Calculated properties

Q: What does hybrid DFT (HSE06) give for GeS2 in I-42d (+2.4% biaxial strain in the (110) plane)?
A: The lattice strain perpendicular to the (110) planes is -2.122 %.

Q: What does DFT (r2SCAN) give for CuBS2 in I-42d (+1% biaxial strain in the (110) plane)?
A: The lattice strain perpendicular to the (110) planes is -0.548 %.

Q: What does DFT (r2SCAN) give for Ta2Pb in I4/mmm (-3.6% biaxial strain in the (110) plane)?
A: The lattice strain perpendicular to the (110) planes is 2.387 %.

Task: estimate the hybrid DFT (HSE06) result for ordered Sc0.5Al0.5N in I41/amd ((110) biaxial strain, ε = -3%).
Answer: lattice strain perpendicular to the (110) planes 1.644 %

Task: estimate the DFT (r2SCAN) result for AlB2N3 in I-4m2 ((110) biaxial strain, ε = +1.5%).
Answer: lattice strain perpendicular to the (110) planes -1.109 %

Task: estimate the DFT (r2SCAN) result for Ta2Si3C4Ge in I-4m2 ((110) biaxial strain, ε = -1.5%).
Answer: lattice strain perpendicular to the (110) planes 1.640 %

Q: What does DFT (r2SCAN) give for B2NP in P-4m2 ((110) biaxial strain, ε = +1.2%)?
A: The lattice strain perpendicular to the (110) planes is -0.506 %.

Q: What does DFT (r2SCAN) give for Hf8Rh2AgAu in I4/mmm ((110) biaxial strain, ε = -2%)?
A: The lattice strain perpendicular to the (110) planes is 1.988 %.

Q: What does DFT (r2SCAN) give for Li2LaAlO4 in I-42m ((110) biaxial strain, ε = +1.6%)?
A: The lattice strain perpendicular to the (110) planes is -1.395 %.

Q: What does DFT (r2SCAN) give for φ-AgIn2 ((110) biaxial strain, ε = -1.5%)?
A: The lattice strain perpendicular to the (110) planes is 2.292 %.

Task: estimate the DFT (r2SCAN) result for Mg6ZnO7 in I4/mmm ((110) biaxial strain, ε = +1.6%).
Answer: lattice strain perpendicular to the (110) planes -1.046 %

Task: estimate the DFT (r2SCAN) result for Cs2GeCl5I in I4mm ((110) biaxial strain, ε = +1.5%).
Answer: lattice strain perpendicular to the (110) planes -1.260 %